At the RPBE at r2SCAN's lattice level, the complex formed by C on the O site and Sc on the Hf site in ZrHfO4 (#7) (polar orthorhombic phase, Hf and Zr in alternate (001) planes, charge -1, at a 3-fold site of O, C1 symmetry, local vibrational mode: the only one, mainly a stretch of O-C) (remark: its lab check passed, but had no case like this; may lie within the host's longitudinal optical band) shows a harmonic wavenumber of 807 cm-1.
According to B2GP-PLYP-D3(BJ)//ωB97X-D3(BJ), neutral pyridine loss from gaseous Pt(CO)3(py) upon electron attachment to give Pt(CO)3⁻ (py: pyridine) (remark: not checked against measurements) has a thermochemical threshold energy at 0 K of -0.87 eV.
According to ωB97M-V//ωB97X-D3(BJ), Co(tmeda)Cl2 + NH2 → Co(CH3N(CH2)CH2CH2N(CH3)CH3)Cl2 + NH3 in the gas phase (tmeda: tetramethylethylenediamine) (remark: this method missed its lab check on activation energies) has an activation enthalpy at 298 K (from separated reactants, triplet path) of 59.6 kJ/mol.
According to rev-vdW-DF2//r2SCAN+rVV10, the etch step (*Ge)2(*GeH)Ge(SH) + HF(g) → (*Ge)2GeF(SH) + *GeH2 (HF breaking the Ge-Ge dimer bond) on Ge(100)-(2×1) with one SH and one H on each dimer, all SH on the same side of the dimer row (the site Ge atom begins bonded to S at 2.26 Å and to Ge at 2.45, 2.46, 2.50 Å, 1.28 nm² lateral cell) (remark: not checked against measurements) has an adsorption energy before reaction (negative if bound) of -0.45 eV and a reaction energy (from the separated reactants to the product) of -0.26 eV.
At the RPBE-D3//r2SCAN+rVV10 level, Ta(NMe2)5 adsorbed on fluorinated rutile SnO2(110), with 4.7 terminal F and 4.7 bridging F per nm² (coverage 0.78 per nm², intact) (remark: not checked against measurements; its spin isn't that in which it was relaxed; the gap nearly closes, so it's sensitive to the cell and method; depends on the slab's thickness) shows an adsorption energy (negative if bound) of -2.28 eV.
At the rev-vdW-DF2 level, Al(Me-amd)(C2H5)2 adsorbed on Al/Cu-terminated θ-CuAl2(101) (Me-amd: N,N'-dimethylacetamidinate) (remark: this method missed its lab check) shows an adsorption energy (negative if bound) of -1.47 eV and a formation energy (against Al(s), CH4(g), NH3(g) and H2(g)) of 4.67 eV.
According to r2SCAN, an O atom (bonded to 4 In at 2.08 to 2.23 Å) in amorphous indium gallium oxide with an atomic In:Ga ratio of 3:1 (quenched structure 5, no defects) (remark: such values missed their lab check; a learned potential made the glass; the sign means little, as η is near 1) has a quadrupole coupling C_Q of ¹⁷O of 0.72 MHz and a field-gradient asymmetry η of 0.98.
At the PBEsol level, the band of the antisymmetric Si-C stretch of CH3 bonded to Si (mixed with the rock of CH3 bonded to Si; 2 modes per cell) at the reacting site after the step O-H* + SiMe3(NMe2) → O-SiMe3* + HNMe2 on O-terminated TiN(111) (a full O layer at the next N sites) with H on 1/3 of the O atoms (simulation cell of 0.9 nm²) (remark: such values missed their lab check in r2SCAN+rVV10; an idealized termination; the product may have lower forms) shows a harmonic wavenumber (intensity-weighted mean) of 664 cm-1.